DFT results

Sc4Mo3 in R-3, start: r²SCAN; G0W0 from r2SCAN; G0W0 quasiparticle lifetime of electrons 2 eV above the Fermi level 3.9 fs; G₀W₀ IMFP for 2 eV electrons 0.6 nm; hot-hole lifetime at 2 eV (G0W0) 4.1 fs; inelastic scattering length of holes at 2 eV in the G0W0 approximation 0.5 nm; G₀W₀ IMFP for 5 eV electrons 0.2 nm
Mg3VO4 in P2/c, temperature: 300, grain: 20; HSE06; HSE06-BTE ratio of four-phonon to total scattering for heat-conducting modes at T = 300 K 5.6 %; thermal-conductivity-weighted median phonon mean free path at 300 K from HSE06 BTE calculations 50.5 nm
CuFeSe2 in P-4m2; r2SCAN; incompressibility 71 GPa
Sr6AuAl7O16 in I-42d, temperature: 300; Boltzmann equation in r2SCAN; κl,avg (300 K, phonon BTE, r2SCAN) 2.76 W/m·K; r2SCAN BTE phonon thermal conductivity κph in the direction of poorest heat conduction at 300 K 2.67 W/m·K; lattice thermal conductivity anisotropy ratio κ_max/κ_min at 300 K (BTE, r2SCAN) 1.10; mean relative phonon linewidth at 300 K (r2SCAN) 1.8 %; relative coherence contribution to the lattice thermal conductivity at 300 K (r2SCAN) 21 %
GeTe2Se2S6O18F6 in P-1; r2SCAN+D4; shear modulus G 6 GPa; elastic modulus (E) 14 GPa
Na4Au2O in P4/nmm, (2 0 3) surface plane; r2SCAN; electron work function 2.5 eV
Th2SCl2 in R-3m; r2SCAN+rVV10; shear modulus G 16 GPa; elastic modulus (E) 42 GPa
calcium orthovanadate in C2/c; r2SCAN+U; V/N 13 Å³ per atom
Hf2BeC2 in R3m; r2SCAN; calculated density 11.72 g/cm³; energy above the lowest-energy combination of other phases 83 meV atom⁻¹; crystal binding energy relative to isolated atoms 7.19 eV/atom; N(EF) 0.09 per eV per atom
CdSn2O5 in Cmcm; r2SCAN+rVV10; calculated density 6.39 g/cm³; energy above the lowest-energy combination of other phases 104 meV atom⁻¹; crystal binding energy relative to isolated atoms 4.51 eV/atom
Ag3SO4 in P-3m1; r2SCAN; calculated density 5.77 g/cm³; crystal binding energy relative to isolated atoms 3.68 eV/atom
LaGd4Y3O8Te2F4 in P4mm, gap: HSE06, wavelength: 193, period: 100, width: 30, height: 150; Meep, on r2SCAN with the gap of HSE06; 193 nm extinction ratio as a wire-grid polarizer 49.2 dB; transmission of the wire grid at 193 nm 28 %